* amorphous oxide with a metal composition of In:Ga:Zn = 1:1:2, Ga atom (bonded to 4 O; 3.18 Å from the defect) at an O vacancy holding one H (charge -1; as H on metal; the missing O was bonded to 1 In, 1 Ga and 1 Zn; nearest metals Ga at 1.7 Å, In at 2.2 Å, Zn at 2.4 Å, Zn at 3.1 Å and Zn at 3.2 Å): LAK on r2SCAN geometries (remark: such values missed their lab check; a learned potential made the glass; it may ionize in a larger cell; metals trap two of the electrons, and in HSE06 such forms are almost never as stable as charge +1) ⁷¹Ga quadrupole coupling constant (C_Q) -15.0 MHz
* a-Ga-Zn-O (cation ratio Ga:Zn = 2:1), Ga atom (bonded to 5 O at 1.85 to 2.01 Å), sample 6, generated by quenching, no defect introduced: HSE06 on r2SCAN geometries (remark: such values missed their lab check; a learned potential made the glass) ⁷¹Ga quadrupole coupling constant (C_Q) -9.6 MHz
* a-In-Ga-O (cation ratio In:Ga = 1:2), Ga atom (bonded to 4 O; to 5 O without the defect; 2.22 Å from the defect) at an O vacancy (charge +2; the missing O was bonded to 2 In and 1 Ga; nearest metals Ga at 2.2 Å, In at 2.5 Å, Ga at 2.5 Å, In at 2.9 Å and In at 3.5 Å): r²SCAN (remark: such values missed their lab check; a learned potential made the glass) ⁷¹Ga quadrupole coupling constant (C_Q) 20.4 MHz, asymmetry parameter η of the electric field gradient tensor 0.80
* amorphous oxide with a metal composition of In:Ga:Zn = 4:1:1, Ga atom (bonded to 4 O at 1.82 to 1.89 Å) (the lower in coupling of 2 such), sample 7, generated by quenching, no defect introduced: HSE06 on r2SCAN geometries (remark: such values missed their lab check; a learned potential made the glass) ⁷¹Ga quadrupole coupling constant (C_Q) 12.2 MHz
* Ga$_{2}$O$_{3}$ in the amorphous phase, Ga atom (bonded to 4 O; 3.96 Å from the defect) at an O vacancy (charge 0; the missing O was bonded to 3 Ga; nearest metals Ga at 1.6 Å, Ga at 1.6 Å, Ga at 2.7 Å, Ga at 3.1 Å and Ga at 3.6 Å): HSE06 on r2SCAN geometries (remark: such values missed their lab check; a learned potential made the glass) ⁷¹Ga quadrupole coupling constant (C_Q) -25.2 MHz
* a-Ga-Zn-O (cation ratio Ga:Zn = 1:1), Ga atom (bonded to 4 O; 3.28 Å from the defect) at interstitial H (charge -1; as H on metal; nearest metals Zn at 1.7 Å, Zn at 1.7 Å, Zn at 3.2 Å, Ga at 3.3 Å and Ga at 3.3 Å): r²SCAN (remark: such values missed their lab check; a learned potential made the glass; usually not the lowest form at this charge) ⁷¹Ga quadrupole coupling constant (C_Q) -22.2 MHz, asymmetry parameter η of the electric field gradient tensor 0.11
* amorphous oxide with a metal composition of In:Ga:Zn = 1:4:1, Ga atom (bonded to 4 O at 1.81 to 1.87 Å) (the lower in coupling of 2 such), sample 5, generated by quenching, no defect introduced: r²SCAN (remark: such values missed their lab check; a learned potential made the glass) ⁷¹Ga quadrupole coupling constant (C_Q) -19.8 MHz, asymmetry parameter η of the electric field gradient tensor 0.17
* amorphous oxide with a metal composition of In:Ga:Zn = 1:2:1, Ga atom (bonded to 4 O; 3.28 Å from the defect) at interstitial H (charge +1; as a hydroxyl; nearest metals Ga at 2.3 Å, Ga at 2.4 Å, In at 2.8 Å, Ga at 2.9 Å and In at 3.0 Å): r²SCAN (remark: such values missed their lab check; a learned potential made the glass; includes a lasting rearrangement of the glass) ⁷¹Ga quadrupole coupling constant (C_Q) 25.3 MHz, asymmetry parameter η of the electric field gradient tensor 0.39